crystal & symmetry & functional & result \\
\hline
tetragonal K2TcF6 & P42/mnm, No. 136 & r²SCAN & nearest-neighbour bond length d(Tc–F) 1.94 Å; nearest-neighbour bond length d(K–F) 2.58 Å \\
orthorhombic Y2NiGe6 & Amm2, No. 38 & r²SCAN & nearest-neighbour bond length d(Ni–Ge) 2.29 Å; smallest germanium–germanium separation d_min 2.47 Å; nearest-neighbour bond length d(Y–Ge) 2.99 Å \\
tetragonal Hf4ZnP & I422, No. 97 & r²SCAN & nearest-neighbour bond length d(Zn–P) 2.63 Å; nearest-neighbour bond length d(Hf–Zn) 2.78 Å \\
tetragonal Y2Mn3FeSi4 & P-4m2, No. 115 & r²SCAN & nearest-neighbour bond length d(Fe–Si) 2.40 Å; nearest-neighbour bond length d(Mn–Si) 2.40 Å; smallest silicon–silicon separation d_min 2.41 Å; nearest-neighbour bond length d(Y–Si) 3.04 Å \\
trigonal BiZrNbO6 & P-31c, No. 163 & r²SCAN & nearest-neighbour bond length d(Nb–O) 1.99 Å; nearest-neighbour bond length d(Zr–O) 2.09 Å; nearest-neighbour bond length d(Bi–O) 2.39 Å \\
trigonal Eu2O2S & P-3m1, No. 164 & r²SCAN & nearest-neighbour bond length d(Eu–O) 2.32 Å; nearest-neighbour bond length d(Eu–S) 2.94 Å \\
monoclinic K2TiHF7 & P21/m, No. 11 & r²SCAN & nearest-neighbour bond length d(H–F) 0.96 Å; nearest-neighbour bond length d(Ti–F) 1.86 Å; nearest-neighbour bond length d(K–F) 2.67 Å \\
hexagonal YNi2B & P6222, No. 180 & r²SCAN & nearest-neighbour bond length d(Ni–B) 1.98 Å; nearest-neighbour bond length d(Y–B) 2.81 Å \\
ErP3O9 & Cc & r²SCAN & nearest-neighbour bond length d(P–O) 1.48 Å; nearest-neighbour bond length d(Er–O) 2.20 Å \\
monoclinic Y4AuPSe2 & P2/m, No. 10 & r²SCAN & nearest-neighbour bond length d(Y–P) 2.82 Å; nearest-neighbour bond length d(Y–Au) 2.88 Å; nearest-neighbour bond length d(Y–Se) 2.91 Å \\
Ti2F13 & P-1 & r2SCAN+rVV10 & smallest fluorine–fluorine separation d_min 1.38 Å; nearest-neighbour bond length d(Ti–F) 1.75 Å \\
orthorhombic CsCuCl2F & Fmmm, No. 69 & r2SCAN+rVV10 & nearest-neighbour bond length d(Cu–F) 1.83 Å; nearest-neighbour bond length d(Cu–Cl) 2.21 Å; nearest-neighbour bond length d(Cs–Cl) 3.44 Å \\